the reaction Ir(EtCp)(chd)* → Ir(cyclo[CH2CHCHCHCHCH])(EtCp)* + H* on Ir(211), chd: 1,3-cyclohexadiene
functional: RPBE//rev-vdW-DF2
remark: an adsorbate's ring lies on the surface, and has nearly left its metal; DFT didn't follow the whole path
activation barrier from the adsorbed reactant: 0.12 eV